First-principles data

compound	system	method	remark	reaction energy, ΔE [eV]
an N dangling bond (backed by two Si) near the interface of Si3N4 on the polar faces of GaN	5.5 Å into the amorphous Si3N4 from interface 1, the Ga face, (0001), of GaN against Si3N4, total charge 0, reaction: N• + H2 → N-H + H	HSE	one path at one site in one model; an end point may not be fully relaxed; the path dips below its end; not checked against measurements	-1.10
a Si dangling bond (backed by one Ge, one O and one Si) near the interface of HfO2/SiO2 on Si0.75Ge0.25(001) strained to Si	0.6 Å into the Si0.75Ge0.25 from interface 1, the upper (001) face of Si0.75Ge0.25 against SiO2, total charge 0, reaction: Si-H + H2O → Si-OH + H2	HISS	one path at one site in one model; the molecule starts bonded to another atom; the products have a lower arrangement; not checked against measurements	1.92
C dangling bond back-bonded to three Si atoms near the interface of SiO2 on the polar faces of 4H-SiC (model 4)	0.8 Å into the 4H-SiC from interface 2, the C face, (000-1), of 4H-SiC against SiO2, total charge 0, reaction: C• + H2 → C-H + H	HISS	one path at one site in one model; the reactants have a lower arrangement; the products have a lower arrangement; the same calculation in HSE06 missed its lab check	-0.32
Si dangling bond backed by two O and one Si near the SiO2/Si(111) interface	1.4 Å into the amorphous SiO2 from interface 1, total charge 0, reaction: Si• + NH3 → Si-NH2 + H	RPBE	one path at one site in one model; the released atom ends up bonded, not free; an end point may not be fully relaxed; the path dips below its end; not checked against measurements	-0.73
normal Zn-O bond near the interface of a-HfO2 on a-InGaZn4O7	1.9 Å into the amorphous InGaZn4O7 from interface 2, total charge 0, reaction: among the atoms of Zn-O + HF, a step that breaks Zn-O, Zn-F, O-Hf, Hf-O and O-H and forms Zn-F, O-Hf, O-H and Hf-O	r²SCAN	one path at one site in one model; may include a change elsewhere in the stack; an end point may not be fully relaxed; not checked against measurements	0.40
normal As-As bond close to the interface between Al2O3 and the As-terminated In0.5Ga0.5As(001) surface	1.2 Å into the In0.5Ga0.5As from interface 2, the lower As-terminated (001) face of In0.5Ga0.5As against Al2O3, total charge 0, reaction: As-As + H2O → As-OH + H-As	HSE	one path at one site in one model; an end point may not be fully relaxed; the end is hardly a minimum; the path dips below its start; not checked against measurements	0.65
an N dangling bond (backed by two Ga and one Al) near the interface of Si3N4 on the polar faces of Al0.25Ga0.75N	1.0 Å into the Al0.25Ga0.75N from interface 2, the N face, (000-1), of Al0.25Ga0.75N against Si3N4, total charge 0, reaction: N• + H2 → N-H + H	r²SCAN	one path at one site in one model; the bonds that change differ from those named; the released atom ends up bonded, not free; an end point may not be fully relaxed; the path dips below its start; the path dips below its end; not checked against measurements	-0.27
regular Hf-O bond near the interface of HfO2/nitrided SiO2 on Si(001)	1.1 Å into the amorphous SiO2 from interface 2, the first interface of SiO2 with HfO2, total charge 0, reaction: Hf-O + H2O → Hf-OH + H-O	RPBE	one path at one site in one model; the end is hardly a minimum; not checked against measurements	2.39